Simulation summary

* AlN(0001) with 75% F coverage relative to the top-layer Al sites, surface Al atom (bonded to 3 N and F; 1.8 Å below the adsorbate-free surface's top heavy atom; one of 2 alike) beside reacted HBr (split into Br (on Al) and H (on F)), coverage 1.00 per nm²: PBEsol ΔSCF on r2SCAN+rVV10 geometries (remark: its lab check passed, but had no case like this; the slab has an unscreened polarization field; the slab's own field lowers the top's lines by roughly 0.55 eV against the substrate's; its calibration, in a metal, may not carry over; other products may be lower) BE(Al 2p3/2) relative to E_vac of the surface prior to adsorption (single-line experimental calibration) 80.79 eV
* otherwise H-terminated Ge(001)-(2×1), reaction SnH3* + H* → SnH2* + H2(g) (elimination from an adsorbed fragment; the group's H leaves with the other site's H) at neighbouring atoms of two dimers in one row (Ge-SnH3 and Ge-H), 2.56 nm² cell: RPBE//r2SCAN+rVV10 (remark: not checked against measurements) reaction energy including product desorption 0.25 eV, reaction energy to the adsorbed products, before desorption 0.30 eV, energy cost of desorbing the gaseous product from the surface -0.05 eV
* gaseous MoOCl(OH), name: chloro(hydroxo)oxomolybdenum: G0W0@ωB97X-D3(BJ)//ωB97X-D3(BJ) (remark: not checked against measurements) electron binding energy of occupied level 1, numbered downward from the highest with degenerate levels taken together 9.0 eV, electron binding energy of occupied level 2, numbered downward from the highest with degenerate levels taken together 9.6 eV, electron binding energy of occupied level 3, numbered downward from the highest with degenerate levels taken together 11.7 eV, electron binding energy of occupied level 4, numbered downward from the highest with degenerate levels taken together 11.7 eV, electron binding energy of occupied level 5, numbered downward from the highest with degenerate levels taken together 12.2 eV, electron binding energy of occupied level 6, numbered downward from the highest with degenerate levels taken together 12.4 eV
* F-for-O substitution in amorphous Ga-Zn oxide with 1 Ga to every 5 Zn: HSE06 (remark: a learned potential made the glass; not checked against measurements) site-to-site standard deviation of the oxygen vacancy filling energy (from ½F2, charge 0 → +1, E_F at the conduction band minimum) 0.34 eV
* interstitial O in amorphous In-Ga-Zn oxide (In:Ga:Zn = 1:3:6), at a site where it rests at charge 0 as a peroxide ion, with O bonded to Zn at 1.92 Å, Zn at 1.95 Å, Zn at 2.24 Å, and O bonded to Zn at 1.98 Å, Zn at 2.10 Å: r2SCAN (remark: a learned potential made the glass; not checked against measurements, and a related check on crystals missed; a single hole may be bound too weakly; one site in one model; includes a lasting rearrangement of the glass) correlation energy U 0.74 eV
* In-Ga-Zn oxide (amorphous, 1:1:4 metal atomic ratio), H atom (neighbours Zn at 1.73 Å (which has 3 O), In at 1.94 Å (5 O); nearest O at 2.70 and 2.75 Å) at an O vacancy holding one H (charge 0; as H on metal; the missing O was bonded to 1 In and 2 Zn; nearest metals Zn at 1.6 Å, In at 2.1 Å, In at 2.5 Å, Ga at 3.0 Å and Zn at 3.0 Å): HSE06 on r2SCAN geometries (remark: not checked against measurements; a learned potential made the glass; this form is never the stable one in HSE06) ¹H Fermi contact hyperfine coupling 104 MHz, smallest-magnitude principal value of the ¹H hyperfine tensor 101 MHz, principal value of A(¹H) with the second-largest magnitude 102 MHz, ¹H hyperfine interaction along the principal axis of strongest coupling 110 MHz
* gaseous B(NH2), name: amidoboron: binary-encounter-Bethe (BEB) theory on G0W0 levels//ωB97X-D3(BJ) (remark: not checked against measurements) total electron-impact ionization cross section Q_ion(70 eV) 4.82 Å², total electron-impact ionization cross section Q_ion(100 eV) 4.62 Å², total electron-impact ionization cross section Q_ion(200 eV) 3.61 Å², total electron-impact ionization cross section Q_ion(500 eV) 2.10 Å², total electron-impact ionization cross section Q_ion(1000 eV) 1.27 Å²
* O interstitial near the m-HfO2(001)/a-SiO2 interface, 2.1 Å into the monoclinic HfO2 from interface 1, bonded to 1 O at charge +2, bonded to 1 Hf + 2 Si at charge -2: HSE06 (remark: one site in one model; this method missed its lab check) one third of the trace of the 17O hyperfine tensor A, atom with the most spin, charge state -1 -67.3 MHz
* gaseous SiH3(OEt), name: ethoxysilane: binary-encounter-Bethe (BEB) theory on G0W0 levels//ωB97X-D3(BJ) (remark: this method missed its lab check) maximum total EI cross section 11.6 Å²
* In-Ga-Zn oxide (amorphous, 2:1:3 metal atomic ratio), O atom (bonded to 4 Zn; 3.21 Å from the defect) at an O vacancy holding one H (charge -1; as H on metal; the missing O was bonded to 3 In and 1 Zn; nearest metals In at 2.0 Å, In at 2.1 Å, Zn at 2.4 Å, Zn at 3.2 Å and Zn at 3.2 Å): HSE06 on r2SCAN geometries (remark: such values missed their lab check; a learned potential made the glass; it may ionize in a larger cell; metals trap two of the electrons, and in HSE06 such forms are almost never as stable as charge +1; includes a lasting rearrangement of the glass) ¹⁷O quadrupolar coupling constant C_Q 1.83 MHz
* hydroxylated (001) face of monoclinic-phase ZrO2 with bridge-bonded OH at an areal density of 7.5 nm⁻², band of the bend of OH bonded to two Zr (the higher in wavenumber of 2 such; 3 modes per cell) at the reacting site after the step O-H* + SiMe3(NMe2) → O-SiMe3* + HNMe2, 1.1 nm² cell: r2SCAN+rVV10 (remark: such values missed their lab check in r2SCAN+rVV10; the product may have lower forms) mean harmonic wavenumber weighted by IR intensity 1087 cm⁻¹, harmonic frequency ω of the deuterated analog (D for H) 787 cm⁻¹
* solid Er(C14H26NO2)3 (C14H26NO2 has SMILES COCCN=C(C=C([O-])C(C)(C)C)C(C)(C)C), molecular crystal, space group P21/c, 4 formula units per primitive cell: PBE0-D4//rev-vdW-DF2 (remark: the same calculation in rev-vdW-DF2 missed its lab check on differences between like compounds) ΔE_sub (static, no vibrations) 151.0 kJ mol⁻¹, heat of sublimation at 298 K (approximated as static energy − 2RT) 146.0 kJ mol⁻¹, dispersion component (D4) of the static energy of sublimation 186.6 kJ mol⁻¹
* (La,Y):HfO2, tetragonal P42/nmc, 3.12% La plus 3.12% Y cation-site substitution with compensating vacancies on 1.56% of O sites, stress-free, one quasi-random Hf30LaYO63 cell: r2SCAN (remark: not checked against measurements; the tetragonal cell is distorted, and is tetragonal only on average) ε_∞ (mean) 4.68
* the reaction Ir(hfac)(CO)2(g) + 5/4 N2H4(g) → Ir(s) + CF3CHO(g) + 2 HCN(g) + 3 CO(g) + 1/4 N2(g) + 3 HF(g), hfac: hexafluoroacetylacetonate: r2SCAN+rVV10//rev-vdW-DF2 (remark: this method missed its lab check, putting depositions too far uphill) reaction energy without zero-point or thermal corrections 3.97 eV, thermodynamic driving force as ΔG of reaction at 200 °C, each gas at 1 bar -1.93 eV, thermodynamic driving force as ΔG of reaction at 300 °C, each gas at 1 bar -3.03 eV, thermodynamic driving force as ΔG of reaction at 400 °C, each gas at 1 bar -4.12 eV
* tetragonal tantalum nitride Ta4N3 in #139, chromium interstitial defect, vacancy-ordered rock-salt structure: PBEsol on r2SCAN geometries (remark: not checked against measurements) solution energy of Cr relative to bulk Cr 5.79 eV
* first intermediate (INT1) of the SiH(GeH3)2-GeH3 + NH2O⁻ reaction in water (Si–Ge bond cleavage, cluster model of SiGe), 3 further explicit waters, etchant at 1 mol/L, associative path; at this point: adduct: ωB97M-V/SMD//B3LYP-D4 Si(central)–Ge(leaving) Wiberg index 0.94, IAO-derived charge of the silicon center 0.46 e, leaving Ge atom charge (IAO) 0.17 e, Wiberg bond index (WBI) for the new Si-O bond 0.39